According to r2SCAN+rVV10, a Cl atom (bonded to 3 Mo of the surface; one of 2 alike) of reacted Cl2 (split into 2 × Cl (on Mo)) on bare Mo(110) (coverage 0.89 per nm²) (remark: other products may be lower) has a shortest bond length Cl-Mo (to the surface) of 2.50 Å, a longest bond length Cl-Mo (to the surface) of 2.56 Å and a height above the adsorbate-free surface's top heavy atom of 1.9 Å.